Calculated properties

Q: What does r2SCAN on r2SCAN+rVV10 geometries give for a C atom (in C3H6O2; bonded to 2 H and 2 C) of reacted EtCOOH (inserted into a surface Si-Si bond) on Si(100)-(2×1) with every dimer capped by one OH and one H, the OH groups aligned on one side of the row (coverage 0.85 × 10¹⁴ cm⁻²) (remark: other products may be lower)?
A: The Bader atomic charge q(C) in the electronic ground state is 0.04 e, the Bader charge of C with the core hole (hole charge included) is -1.05 e and the change in adsorbate Bader electron population from the ground state to the core-hole state (overestimates electron transfer) is 0.23.